{"compound": "WSi2", "space_group": "I4/mmm", "system": "Cl migration by the interstitial mechanism, at the highest saddle for diffusion within the (001) plane, Cl next to 2 Si and 3 W, host Si displaced off the lattice sites", "method": "DFT (r2SCAN)", "shortest Cl-Si distance [Å]": 2.10, "shortest Cl-W distance [Å]": 2.16, "distance of Cl from the nearest ideal Si site (a vacated one) [Å]": 1.44, "length of Cl's hop [Å]": 1.18}